Calculated properties

Q: What does PBEsol give for Pt6SiGe [I-42m, no. 121]?
A: The density of states within about 0.2 eV of the Fermi level is 0.276 states/eV per atom.

Task: estimate the PBEsol result for Pd5Zn [Cmmm].
Answer: density of states within about 0.2 eV of the Fermi level 1.046 states/eV per atom

Task: estimate the PBEsol result for HfZr2SnO8 [P-42m].
Answer: bulk modulus 227 GPa

Task: estimate the TM result for Si2SeO3 [C2, no. 5] (remark: doubtful: the cell and its end members may not have kept one structure).
Answer: energy of mixing from SiO2 and SiSe2 in the I-42d structure 80.56 meV/atom

Q: What does PBEsol give for MgGaTlSe2Te2 [C2, no. 5] (strained +1.5% in shear between [001] and [010])?
A: The energy relative to the unstrained cell is 0.375 meV/atom and the shear stress is 0.269 GPa.

Q: What does LDA give for Li2MgZnH6 [R3] (remark: doubtful: it includes the strain energy of another functional's geometry)?
A: The formation energy is -0.28 eV/atom.

Q: What does PBEsol give for Hf2PdAg [P4/mmm, no. 123] (remark: without LO-TO splitting)?
A: The highest zone-center phonon frequency is 135 cm-1.

Q: What does r2SCAN give for CsHO [Cmc21, no. 36]?
A: The computed band gap is 4.53 eV.